Calculated properties

According to rev-vdW-DF2, the band of the bend of OH bonded to Ru and Si (mixed with the bend of CH bonded to two C and Ru; one mode per cell) at the reacting site after the step Ru(chd)(CO)3 → Ru(chd)(CO)2* + CO (chd = 1,3-cyclohexadiene) on α-cristobalite SiO<sub>2</sub>(101) with a single-silanol density of 4.9 nm⁻² (in-plane cell area of 1.6 nm²) (remark: such values missed their lab check in r2SCAN+rVV10; the product may have lower forms) has a harmonic frequency of 1037 cm⁻¹.